Crystal  System  Theory  Remark  Desorption energy of the etch product [eV]
fluorinated α-Al2O3(0001) with 10.2 F/nm²  reaction Al(hfac)3* → Al vacancy + Al(hfac)3(g) at a top Al atom (originally bonded to 3 F and 3 O), after surface restructuring, in a cell of 1.37 nm²  ωB97M-V//r2SCAN+rVV10  not checked against measurements; a state may be metastable; crowded by its periodic images; the starting site has a lower form; the surface has many rebuilt forms, and lower ones may exist  3.52